{"compound": "C20H12MnN2O4", "space_group": "C2/c", "method": "r2SCAN+rVV10", "average phonon frequency of the N atoms [1/cm]": 726, "average phonon frequency of the H atoms [1/cm]": 1659, "average phonon frequency of the Mn atoms [1/cm]": 185, "average phonon frequency of the C atoms [1/cm]": 877, "average phonon frequency of the O atoms [1/cm]": 485}
{"compound": "B₂C₂Mg", "space_group": "Pnnm", "method": "r2SCAN", "average phonon frequency of the Mg atoms [1/cm]": 292, "average phonon frequency of the B atoms [1/cm]": 782, "average phonon frequency of the C atoms [1/cm]": 732}
{"compound": "antiperovskite AlCSc₃", "space_group": "Pm-3m", "method": "r2SCAN", "average phonon frequency of the Sc atoms [1/cm]": 218, "average phonon frequency of the Al atoms [1/cm]": 217, "average phonon frequency of the C atoms [1/cm]": 504}
{"compound": "Ge₂LaRh", "space_group": "Cmcm", "method": "r2SCAN", "average phonon frequency of the La atoms [1/cm]": 101, "average phonon frequency of the Rh atoms [1/cm]": 151, "average phonon frequency of the Ge atoms [1/cm]": 154}
{"compound": "ErLiSe₂", "space_group": "R-3m", "method": "r2SCAN", "average phonon frequency of the Li atoms [1/cm]": 183, "average phonon frequency of the Er atoms [1/cm]": 102, "average phonon frequency of the Se atoms [1/cm]": 138}
{"compound": "Sr5Ga2F16", "space_group": "Ccce", "method": "r2SCAN", "average phonon frequency of the Sr atoms [1/cm]": 137, "average phonon frequency of the Ga atoms [1/cm]": 267, "average phonon frequency of the F atoms [1/cm]": 278}
{"compound": "MgSe₃Zr", "space_group": "P2₁/m", "method": "r2SCAN+rVV10", "average phonon frequency of the Mg atoms [1/cm]": 216, "average phonon frequency of the Zr atoms [1/cm]": 150, "average phonon frequency of the Se atoms [1/cm]": 142}
{"compound": "Sr2CaS3", "space_group": "Immm", "method": "r2SCAN+rVV10", "average phonon frequency of the Sr atoms [1/cm]": 128, "average phonon frequency of the Ca atoms [1/cm]": 172, "average phonon frequency of the S atoms [1/cm]": 208}
{"compound": "Li2NbO3", "space_group": "C2/m", "method": "r2SCAN", "average phonon frequency of the Li atoms [1/cm]": 322, "average phonon frequency of the Nb atoms [1/cm]": 254, "average phonon frequency of the O atoms [1/cm]": 429}
{"compound": "NaLuP2S6", "space_group": "P-1", "method": "r2SCAN", "average phonon frequency of the Na atoms [1/cm]": 113, "average phonon frequency of the Lu atoms [1/cm]": 91, "average phonon frequency of the P atoms [1/cm]": 418, "average phonon frequency of the S atoms [1/cm]": 244}
{"compound": "BeHgTe₂", "space_group": "I-42d", "method": "r2SCAN+rVV10", "average phonon frequency of the Hg atoms [1/cm]": 63, "average phonon frequency of the Be atoms [1/cm]": 417, "average phonon frequency of the Te atoms [1/cm]": 115}
{"compound": "W2NCl8", "space_group": "P-1", "method": "r2SCAN+U+rVV10", "average phonon frequency of the W atoms [1/cm]": 148, "average phonon frequency of the N atoms [1/cm]": 463, "average phonon frequency of the Cl atoms [1/cm]": 196}